First-principles data

compound & space group & functional & remark & maximum zone-center phonon frequency (no LO-TO splitting) [cm-1] \\
\hline
La$_{2}$Na$_{2}$Si$_{3}$O$_{10}$ & #139 & SevenNet-l3i5+D3(BJ) (machine-learned potential) & without LO-TO splitting & 1069 \\
Li$_{2}$SeO & #186 & MACE-MPA-0 (machine-learned potential) & without LO-TO splitting & 542 \\
FeMn & Pm-3m & MEAM (force field) & without LO-TO splitting & 232 \\
InZnGaO$_{4}$ & #160 & DFT (PBEsol) & without LO-TO splitting & 626 \\